- cubic CrGe (chromium monogermanide) in #198, isolated Ta solute atom: r2SCAN (remark: it replaces Cr) heat of solution at saturation 0.25 eV, change of volume 4.6 Å³ per solute atom, solute moment 0.1 μB
- CdGeP1.792As0.208 in #122, random mixed crystal: HSE06 calculated band gap with spin-orbit coupling 1.59 eV, calculated gap bowing 0.24 eV
- BeAl2SiN4 in I-42m, (101) surface, ending in half a plane of Be over N, from the bulk band edges: r2SCAN ionization energy 6.5 eV
- GeTe in Pnma: r²SCAN+rVV10 nearest neighbours (Ge–Te) 2.74 Å
- stannite-type copper iron tin selenide(110), terminated by half a layer of Se, with FeSnSe2 beneath, from the bulk band edges: HSE06 ionization energy 5.6 eV
- monoclinic HfZrO4 (hafnium zirconate) in #7, defect pair of magnesium replacing hafnium and titanium replacing hafnium, long-range-ordered alloy: PBE0 (remark: the host may rearrange around Mg_Hf–Ti_Hf(+2); the host may rearrange around Mg_Hf–Ti_Hf(+1)) transition level above valence band (+2/+1) 0.85 eV
- Mg2NbN3 in C2/c, Mg vacancy, in the growth that favours it most: r²SCAN with HSE06 band edges formation energy with Fermi level in mid gap 3.71 eV
- SiO2 in Cc, O vacancy, site 4a at 0.44 0.44 0.02, in the growth that favours it most: r²SCAN with HSE06 band edges (remark: further charges may be stable; From another starting structure this defect rearranged the whole cell, so a lower form exists, its energies are upper limits, and its levels may be wrong) formation energy with Fermi level in mid gap 0.96 eV
- chalcopyrite copper gallium ditelluride(110) in #122, CuGaTe2-terminated, with CuGaTe2 beneath: r²SCAN+rVV10 surface energy 0.5 J/m2
- orthorhombic ScCuSrSe2S in #63, copper-site vacancy: HSE06 transition level above valence band (0/-1) 0.02 eV, transition level below conduction band (0/-1) 1.59 eV
- B8 magnesium telluride, nitrogen replacing tellurium, at the allowed chemical potentials that minimize its formation energy: r²SCAN+rVV10 with HSE06 band edges (remark: further charges may be stable) formation energy with Fermi level in mid gap 2.11 eV
- ZrCr5P3 in P21/m, (100) surface, ending in Cr over P: r2SCAN outer atoms move out from slab middle (Cr) -0.06 Å